Ti2Ge (P6_3/mmc, no. 194) was studied in the RPA on formation and cohesion (on r²SCAN's orbitals), where its cohesive energy by the RPA equals 4.92 eV per atom.

Within the RPA on formation and cohesion (on r²SCAN's orbitals), Co3MnTa2 (R-3m, no. 166) is found to have a cohesive energy by the RPA of 5.38 eV per atom.

Within the RPA on formation and cohesion (on r²SCAN's orbitals), Ti7N8 (Fm-3m, no. 225) is found to have a cohesive energy by the RPA of 6.31 eV per atom.

ZrHfC (F-43m, no. 216) was studied in the RPA on formation and cohesion (on r²SCAN's orbitals), where its cohesive energy by the RPA equals 7.20 eV per atom.